Task: estimate the r2SCAN ΔSCF on HSE06 geometries result for a Hf atom (bonded to 6 O at 1.97 to 2.55 Å; 1.9 Å into the amorphous HfO2 from the interface) in a stack of HfO2 on GaAs(001) with Ga termination (remark: atoms' shifts narrowly missed their lab check; one small model of the interface; the frozen core made Hf's shifts 21% too large in test molecules).
Answer: Hf 4f XPS peak shift towards higher binding energy from the average position inside the amorphous HfO2 0.11 eV

Task: estimate the PBE0-D3(BJ)//ωB97X-D3(BJ) result for the gas-phase dissociative electron attachment e⁻ + InMeF → InMe + F⁻ (remark: not checked against measurements).
Answer: 0 K thermochemical limit for the reaction 0.40 eV

Q: What does DFT (r2SCAN) give for monoclinic ZrO2, space group P21/c, with Y on 3.12% and Ta on 3.12% of cation sites (stress-free, one quasi-random Zr30YTaO64 cell) (remark: not checked against measurements)?
A: The energy difference from the polar Pca2_1 phase, E − E(Pca2_1) is -47.3 meV per formula unit.

Q: What does r2SCAN+rVV10 give for the band of the C-C stretch of CH3 bonded to C (mixed with the N-C stretch of CH3 bonded to N; rock of CH3 bonded to C; the lower in wavenumber of 2 such; one mode per cell) at the reacting site after the step O-H* + Hf(NEtMe)4 → O-Hf(NEtMe)3* + HNEtMe on OH/H-terminated Ge(100)-(2×1) (one of each per dimer, all OH on the same side of the dimer row) (1.3 nm² cell) (remark: the product may have lower forms)?
A: The average interatomic distance in the bonds that stretch is 1.525 Å, the longitudinal interatomic force constant (Cartesian IFC) of the bond is 17.5 eV/Å² and the contribution of the assigned motion to the band is 22 %.